DFT results

| Crystal | Symmetry | Theory | Result |
|---|---|---|---|
| NaSrI2Br | P21/m | r2SCAN + SOC | SOC-induced valence-band spin splitting 0.00 meV; coefficient α of the SOC-induced valence-band spin splitting 0.00 eV Å; conduction-band spin splitting 0.00 meV; coefficient α of the linear-in-k spin splitting in the conduction band 0.00 eV Å |
| rhombohedral PuH₂Cl | R3̄m, #166 | r2SCAN+rVV10 shifted to the HSE06 gap | ordinary-ray index of refraction at a wavelength of 589 nm 2.23; refractive index at 589 nm for light polarized along c 2.05 |
| trigonal Rb₂SnSb₂Se₆ | P3̄, #147 | r2SCAN+rVV10 | principal component of the electric field gradient at the rubidium site -1.80 ×10²¹ V/m²; EFG asymmetry (Rb) 0.00; Rb quadrupolar coupling constant CQ (absolute value) 5.81 MHz; highest NQR transition frequency for Rb 2.90 MHz; principal component of the electric field gradient at the tin site -1.24 ×10²¹ V/m²; EFG asymmetry (Sn) 0.00 |
| monoclinic Ag₃Ga₈Al₂ | C2/m, #12 | r2SCAN | density of states at the Fermi level 0.32 per eV per atom |